compound & space group & case & method & remark & result \\
\hline
orthorhombic MoTaTe$_4$ & Pmn2$_1$, #31 & isolated sheet, 1 layer & HSE06+D3(BJ) & doubtful: it includes the strain energy of another functional's geometry & enthalpy of formation -0.17 eV atom⁻¹ \\
orthorhombic CdCu$_2$Se$_2$SnTe$_2$ & Fmm2, #42 & - & rev-vdW-DF2 & doubtful: the average over energy may be far from the value at the Fermi level itself, and can even change the other way & density of electronic states g(E) within roughly 0.4 eV on either side of the Fermi level 0.162 states/eV per atom \\